First-principles data

Ba2PbSe4Sr in #10, biaxially strained by +0.75% in the (001) plane by evGW0@r2SCAN => calculated band gap 3.19 eV